Calculated properties

We ran r²SCAN+D3(BJ) on hexagonal hafnium vanadium boride (HfV3B8) in P6/mmm and found that its N(E) within ~0.4 eV of E_F is 0.326 states/eV per atom.
When rhombohedral BaB2SiO6 in R-3 is calculated with r2SCAN, the hole eff. mass (directional harmonic avg.) is 4.573 m0.